dangling bond on an N atom bonded to three Ga, near Si3N4/polar-GaN interfaces, 0.8 Å into the GaN from interface 2, the N face, (000-1), of GaN against Si3N4, total charge 0, reaction: N-H + H′2 → N-H′ + HH′ | DFT-r2SCAN (remark: one path at one site in one model; an end point may not be fully relaxed; the path dips below its start; not checked against measurements) | reactant-state energy measured from the neutral passivated site and a gas-phase H2 molecule at infinite separation 0.37 eV
a Si dangling bond (backed by three N) near the interface of Si3N4 on the polar faces of Al0.25Ga0.75N, 5.1 Å into the amorphous Si3N4 from interface 2, the N face, (000-1), of Al0.25Ga0.75N against Si3N4, total charge 0, reaction: Si-H + H′2 → Si-H′ + HH′ | HISS (remark: one path at one site in one model; not checked against measurements) | reactant-state energy measured from the neutral passivated site and a gas-phase H2 molecule at infinite separation 0.43 eV | E(TS) w.r.t. isolated passivated site (q = 0) + gas-phase H2 2.97 eV